First-principles data

- V3Mn2Rh [P4/mmm]: DFT-r2SCAN colour CIELAB (L*) 78, colour CIELAB (a*) 2, colour CIELAB (b*) 4, colour CIELAB (C*) 4